According to r2SCAN+rVV10, a surface Si atom (bonded to 3 O, and to O of the adsorbate; 1.5 Å below the adsorbate-free surface's top heavy atom) beside reacted tBuCOOH (split into C5H9O2 (on Si) and H (on O)) on dried amorphous SiO2, with strained, exposed Si and 1.4 free OH per nm² (coverage 0.69 per nm²) (remark: one small patch, and a learned potential made the glass; the surface is metastable, as it has a lower form; other products may be lower) has a minimum Si–O bond length of 1.61 angstrom, a largest bonded Si–O distance of 1.62 angstrom and a substrate–adsorbate bond distance d(Si–O) of 1.66 angstrom.